[DD-RSH-CAM] ZrSiO4 (I41/amd), As on Zr's site: distance from the As atom to its nearest neighbour, O (charge +1) = 1.83 Å, displacement of the As atom from the lattice site (charge +1) = 0.46 Å, distance from the As atom to its nearest neighbour, O (charge -1) = 1.91 Å, displacement of the As atom from the lattice site (charge -1) = 0.34 Å
[r²SCAN] Mo (Im-3m), in shear on (123) along [11-1], other stresses relaxed: stiffness of the softest long-wavelength acoustic wave (at 21% shear strain) = 23.6 GPa
[PBEsol ΔSCF on r2SCAN geometries] amorphous HfO2 film with TiN(001) top and bottom electrodes and 5.2 × 10¹⁴ cm⁻² of extra oxygen, O atom (bonded to 1 Ti at 1.83 Å and 2 Hf at 2.07 to 2.10 Å; 2.8 Å from the defect's centre; 1.8 Å into the amorphous HfO2 from the electrode's outer plane) at interstitial O (1.8 Å into the amorphous HfO2 from the electrode's outer plane) in a stack (remark: atoms' shifts narrowly missed their lab check; one small model of the interface; the stack has a lower, rebuilt form; includes a wider rearrangement of the stack; atoms move off their sites; the shift's zero is unsure by a few tenths of an eV): core-level O 1s binding-energy shift (relative to the mean line 3 to 5.5 Å from the metal in the amorphous HfO2 without the defect) = -0.39 eV, initial-state part of the O 1s shift (relative to the mean line 3 to 5.5 Å from the metal in the amorphous HfO2 without the defect) = 0.07 eV, final-state (screening) part of the O 1s shift (relative to the mean line 3 to 5.5 Å from the metal in the amorphous HfO2 without the defect) = -0.46 eV
[r2SCAN+SOC] ZrMoP (zirconium molybdenum phosphide) (No. 189), r2SCAN-relaxed structure: product ρλ of resistivity and mean free path (constant mean free path, along a) = 41.5 ×10⁻¹⁶ Ω m², product ρλ of resistivity and mean free path (constant mean free path, along c) = 17.8 ×10⁻¹⁶ Ω m², product ρλ of resistivity and mean free path (constant mean free path, from the conductivity's mean over directions) = 28.7 ×10⁻¹⁶ Ω m²
[HSE06 on r2SCAN geometries] amorphous phase of In-Ga-Zn-O with 2:2:1 cation stoichiometry, Ga atom (bonded to 4 O; 3.97 Å from the defect) at interstitial H (charge -1; as H on metal; nearest metals Ga at 1.6 Å, In at 2.5 Å, Zn at 3.3 Å, Zn at 3.3 Å and In at 3.3 Å) (remark: such values missed their lab check; a learned potential made the glass; usually not the lowest form at this charge): quadrupole coupling C_Q of ⁷¹Ga = -17.6 MHz
[transition-state theory on rev-vdW-DF2//r2SCAN+rVV10] O-covered TiN(111) (1 ML O in the sites the next N layer would occupy), 1/3 of the O carrying H, reaction O-H* + MoF6 → O-MoF5* + HF, A = 0.93 nm², P = 10 Pa (remark: this method missed its lab check on sticking probabilities; includes a rearrangement of the surface): log10 of the net rate per site in s⁻¹, ignoring competing reactions (150 °C) = 0.7, log10 of the net rate per site in s⁻¹, ignoring competing reactions (250 °C) = 2.7, log10 of the net rate per site in s⁻¹, ignoring competing reactions (350 °C) = 2.8, log10 of the net rate per site in s⁻¹, ignoring competing reactions (450 °C) = 2.4
[LAK on r2SCAN geometries] amorphous oxide of In and Zn in the atomic ratio 1:5, Zn atom (with a share of the trapped electrons; neighbours O at 2.00, 2.00 and 2.04 Å; nearest metal Zn at 2.56 Å; 1.87 Å from the defect) at an O vacancy (charge 0; the missing O was bonded to 4 Zn; nearest metals Zn at 1.7 Å, Zn at 1.9 Å, Zn at 2.1 Å, Zn at 2.8 Å and Zn at 2.9 Å) (remark: such values missed their lab check; a learned potential made the glass; it may ionize in a larger cell): quadrupole coupling C_Q of ⁶⁷Zn = 17.9 MHz, field-gradient asymmetry η = 0.28
[HISS + one-dimensional multiphonon theory with HSE06 coupling] beta-Si3N4, oxygen atom occupying a nitrogen lattice site, N sublattice position coordinated by 3 Si atoms, mean separation 1.73 Å, total spin magnetization 1 μB (charge state 0), 0 μB (charge state -1) (remark: one charge is never the lowest (negative U); such values missed their lab check badly, and real capture can be far faster): direct multiphonon capture cross-section at 300 K (electron capture at charge 0) = 2.3e-17 cm²